Simulation summary

At the LAK level, Hf2ZrSe4Te2 in C2/m shows a mean density of states in a window of roughly ±0.4 eV centred on E_F of 0.126 states/eV per atom.